crystal, symmetry, case, theory, remark, "E_b of interstitial C to the vacancy (no ZPE, E_b > 0 for attraction) [eV]", "energy released when the vacancy captures an interstitial C atom (positive if exothermic, with r²SCAN zero-point correction) [eV]"
CoSi, "P213, cubic", "V_Co–C complex, C with 2 Co and 4 Si neighbors", PBEsol on rescaled r2SCAN geometries, not checked against measurements, 0.77, 0.79
AlTi, "P4/mmm, tetragonal", "V_Al–C complex, C with 4 Ti and 1 Al neighbors", RPBE on rescaled r2SCAN geometries, "not checked against measurements; run without spin, though r2SCAN would give the crystal moments", 0.20, 0.21